{"formula": "tetragonal MgCdY6Sn4", "sg": "P4/mmm", "xc": "DFT-LDA", "density of states N(E) averaged over approximately E_F ± 0.4 eV [states/eV per atom]": 0.808}
{"formula": "trigonal Ti3ZrIn2C2", "sg": "P-3m1", "xc": "r2SCAN meta-GGA", "density of states N(E) averaged over approximately E_F ± 0.4 eV [states/eV per atom]": 0.345}
{"formula": "monoclinic YPt5", "sg": "Cm", "xc": "MGGAC", "density of states N(E) averaged over approximately E_F ± 0.4 eV [states/eV per atom]": 0.726}
{"formula": "rhombohedral Zr2Si5C4Ge3", "sg": "R3m", "case": "P = 1 GPa", "xc": "GFN1-xTB (tight binding)", "density of states N(E) averaged over approximately E_F ± 0.4 eV [states/eV per atom]": 0.592}
{"formula": "trigonal Ni5PdIn9", "sg": "P31m", "xc": "DFT (PBEsol)", "density of states N(E) averaged over approximately E_F ± 0.4 eV [states/eV per atom]": 0.333, "polycrystalline shear modulus in the Voigt-Reuss-Hill approximation [GPa]": 50.55, "aggregate Young's modulus Y (VRH) [GPa]": 131.6, "elastic constant C11 [GPa]": 168.7, "elastic constant C12 [GPa]": 90.08, "elastic constant C13 [GPa]": 64.81}
{"formula": "orthorhombic MnAs", "sg": "Pnma", "xc": "DFT-LDA", "density of states N(E) averaged over approximately E_F ± 0.4 eV [states/eV per atom]": 0.674, "spin polarization near the Fermi level [%]": -39.77, "maximum site-projected spin moment [Bohr magnetons]": 1.583, "experimental value": "MnAs (P63/mmc): ordered moment 2.7 μB (powder, for Mn, 293 K, form factor extrapolated to H = 0, neutron diffraction)"}
{"formula": "tetragonal Sc2Hf5ZrN8", "sg": "I4/mmm", "case": "biaxially strained by -1% in the (110) plane", "xc": "r2SCAN-L", "density of states N(E) averaged over approximately E_F ± 0.4 eV [states/eV per atom]": 0.284}
{"formula": "Ti2Co2SiGe", "sg": "Pmc21", "case": "Pmc21 order with 25% unlike pairs", "xc": "BEEF-vdW", "density of states N(E) averaged over approximately E_F ± 0.4 eV [states/eV per atom]": 0.775}
{"formula": "tetragonal Sn4Ta4TeSe3", "sg": "I4mm", "case": "biaxially strained by -1% in the (001) plane", "xc": "r2SCAN+SOC", "density of states N(E) averaged over approximately E_F ± 0.4 eV [states/eV per atom]": 0.431}
{"formula": "triclinic HfZr2CrC4", "sg": "P-1", "case": "C2/m configuration", "xc": "DFT (PBEsol)", "density of states N(E) averaged over approximately E_F ± 0.4 eV [states/eV per atom]": 0.382, "spin polarization near the Fermi level [%]": 42.94, "maximum site-projected spin moment [Bohr magnetons]": 1.477}
{"formula": "tetragonal Ni4Te3SO4", "sg": "I4mm", "case": "↑↓↑↓ spin stacking of (110) planes", "xc": "BEEF-vdW", "density of states N(E) averaged over approximately E_F ± 0.4 eV [states/eV per atom]": 0.592, "spin polarization near the Fermi level [%]": -14.93, "maximum site-projected spin moment [Bohr magnetons]": 1.024}
{"formula": "Ba4Cu2Au", "sg": "P-1", "case": "C2/m order", "xc": "optB88-vdW", "density of states N(E) averaged over approximately E_F ± 0.4 eV [states/eV per atom]": 0.667}
{"formula": "trigonal Pb4GeSi7", "sg": "P3m1", "xc": "DFT (PBEsol)", "density of states N(E) averaged over approximately E_F ± 0.4 eV [states/eV per atom]": 0.411}
{"formula": "orthorhombic MnFe8Ni3", "sg": "Pmmm", "case": "P = 5 GPa", "xc": "HSE03", "density of states N(E) averaged over approximately E_F ± 0.4 eV [states/eV per atom]": 0.323, "spin polarization near the Fermi level [%]": -23.70, "maximum site-projected spin moment [Bohr magnetons]": 3.880}
{"formula": "orthorhombic HfMoSi", "sg": "Pnma", "xc": "HLE17", "density of states N(E) averaged over approximately E_F ± 0.4 eV [states/eV per atom]": 0.472}
{"formula": "orthorhombic Mo3VS8", "sg": "Imm2", "xc": "DFT-LDA", "density of states N(E) averaged over approximately E_F ± 0.4 eV [states/eV per atom]": 0.298}
{"formula": "orthorhombic SrPd6Bi", "sg": "Cmmm", "case": "lattice parameters set to CaPd6Bi values", "xc": "DFT (PBEsol)", "density of states N(E) averaged over approximately E_F ± 0.4 eV [states/eV per atom]": 0.469}
{"formula": "orthorhombic CdCu2O3", "sg": "Pmmn", "xc": "r2SCAN meta-GGA", "density of states N(E) averaged over approximately E_F ± 0.4 eV [states/eV per atom]": 0.288}
{"formula": "trigonal CrWMo2C2N2", "sg": "P-3m1", "xc": "r2SCAN meta-GGA", "density of states N(E) averaged over approximately E_F ± 0.4 eV [states/eV per atom]": 0.358}
{"formula": "orthorhombic TiAu4", "sg": "Pnma", "xc": "SG4", "density of states N(E) averaged over approximately E_F ± 0.4 eV [states/eV per atom]": 0.452}
{"formula": "Nb2IrAl3", "sg": "P63/mmc", "xc": "DFT (PBEsol)", "density of states N(E) averaged over approximately E_F ± 0.4 eV [states/eV per atom]": 0.533}
{"formula": "Sn3Sb2Se3Te3", "sg": "C2/m", "xc": "r2SCAN meta-GGA", "density of states N(E) averaged over approximately E_F ± 0.4 eV [states/eV per atom]": 0.314}
{"formula": "orthorhombic VCo5Ga6", "sg": "Immm", "xc": "SOGGA", "density of states N(E) averaged over approximately E_F ± 0.4 eV [states/eV per atom]": 0.670, "spin polarization near the Fermi level [%]": 6.25, "maximum site-projected spin moment [Bohr magnetons]": 1.508}
{"formula": "rhombohedral UMo6S8", "sg": "R-3", "xc": "DFT (PBEsol)", "density of states N(E) averaged over approximately E_F ± 0.4 eV [states/eV per atom]": 0.521, "spin polarization near the Fermi level [%]": 76.96, "maximum site-projected spin moment [Bohr magnetons]": 1.950}